Computed values

With HSE06@PBE, we obtain for Ge4S2SeTe [Pm] a calculated E_gap of 0.5 eV.
Calculations on Ti5MoN6 [C2/m] (-3.6% uniaxial strain along [001], other dimensions held) with DFT (PBEsol) yield a calculated E_gap of 0.0 eV.
Calculations on fluorite-type SiO2 [Fm-3m] with DFT (PBE) yield a calculated E_gap of 2.1 eV. Experiment gives SiO2 (amorphous, fused silica) a band gap of 9.0 eV (298 K).
With HSE06@PBE, we obtain for Zn6SeTe5 [P3m1] a calculated E_gap of 1.6 eV.
With DFT (PBEsol), we obtain for Sb2ClBr5 [Amm2] a calculated E_gap of 2.8 eV.
Calculations on AlGaSb2 [P-4m2] (uniaxial strain ε = +2% along [110]) with DFT-LDA yield a calculated E_gap of 0.4 eV.
With HSE03, we obtain for Ti2CaBaO6 [Pmm2] a calculated E_gap of 3.1 eV.
With DFT (PBEsol), we obtain for Ge2SiN4 [Pm] a calculated E_gap of 2.9 eV.